Simulation summary

Within r²SCAN, Mg3Pt3In (R-3m) is found to have a real part of the dielectric constant at a wavelength of 633 nm of -9.3 and an imaginary dielectric function ε$_{2}$(633 nm) of 14.

GeTe (germanium telluride) (R$\bar{3}$m) was studied in r²SCAN+rVV10, where its real part of the dielectric constant at a wavelength of 633 nm equals 21 and its imaginary dielectric function ε$_{2}$(633 nm) equals 15.

Within r²SCAN+rVV10, Sr$_{5}$CaAs$_{4}$ (Immm) is found to have a real part of the dielectric constant at a wavelength of 633 nm of 9.9 and an imaginary dielectric function ε$_{2}$(633 nm) of 2.6.

Pd$_{5}$Pt$_{2}$Zn (Pbam) was studied in r²SCAN, where its real part of the dielectric constant at a wavelength of 633 nm equals -17 and its imaginary dielectric function ε$_{2}$(633 nm) equals 20.

BaMo6Te8 (R-3) was studied in r²SCAN+rVV10, where its real part of the dielectric constant at a wavelength of 633 nm equals 17 and its imaginary dielectric function ε$_{2}$(633 nm) equals 7.4.

BaSrPt10 (Pmmm) was studied in r²SCAN, where its real part of the dielectric constant at a wavelength of 633 nm equals -6.8 and its imaginary dielectric function ε$_{2}$(633 nm) equals 22.

NiAuS$_{2}$ (P6$_{3}$/mmc) was studied in r²SCAN, where its real part of the dielectric constant at a wavelength of 633 nm equals 7.8 and its imaginary dielectric function ε$_{2}$(633 nm) equals 8.7.

FeRuRh2 (P4/mmm) was studied in r²SCAN, where its real part of the dielectric constant at a wavelength of 633 nm equals -26 and its imaginary dielectric function ε$_{2}$(633 nm) equals 45.